Simulation summary

crystal; space group; functional; ΔEf [eV/atom]
EuIr2Ge2; I4/mmm; r²SCAN; -0.78
Cs2HfTe3; Cmcm; r2SCAN+rVV10; -1.23